Computed values

SrSnS2 (P21/m) by vdW-DF2 (remark: doubtful: it includes the strain energy of another functional's geometry) -> formation energy -1.47 eV per atom
TiSe2 (R-3m), sheet, 1 layer by MACE-MPA-0 (machine-learned potential) (remark: doubtful: it includes the strain energy of another functional's geometry) -> formation energy -1.11 eV per atom
hexagonal Hf$_{6}$Sn$_{2}$Ge (P$\bar{6}$2m, hexagonal) by r²SCAN -> formation energy -0.52 eV per atom
ZrCo4P2 (P42/mnm) by GGA-PBEsol -> formation energy -0.86 eV per atom
orthorhombic Fe$_{5}$Ag$_{2}$Pt$_{2}$Ni (Pmm2, orthorhombic) by GAM (remark: doubtful: it includes the strain energy of another functional's geometry) -> formation energy 0.12 eV per atom
La3Ag2Ga4 (C2/m) by r²SCAN -> formation energy -0.62 eV per atom
Nb2TeS2 (Cm) by MACE-MPA-0 (machine-learned potential) (remark: doubtful: it relaxed to a cell whose proportions differ from the given one's by over 8%) -> formation energy -0.81 eV per atom
hexagonal La$_{3}$NiInS$_{7}$ (P6$_{3}$, hexagonal) by MACE-MPA-0 (machine-learned potential) (remark: not the ground state) -> formation energy -1.52 eV per atom
orthorhombic BiGaO$_{3}$ (Pmc2$_{1}$, orthorhombic) by LDA (remark: doubtful: it includes the strain energy of another functional's geometry) -> formation energy -1.66 eV per atom
tetragonal Zr$_{5}$Ag (P4/mmm, tetragonal) by HSE (remark: doubtful: it includes the strain energy of another functional's geometry) -> formation energy 0.00 eV per atom
BaIrCu (C2/m) by r2SCAN+SOC (remark: doubtful: it includes the strain energy of another functional's geometry) -> formation energy -0.12 eV per atom
orthorhombic Mg$_{3}$V$_{2}$O$_{8}$ (magnesium orthovanadate) (Cmce, orthorhombic) by r²SCAN (remark: doubtful: it includes the strain energy of another functional's geometry) -> formation energy -2.88 eV per atom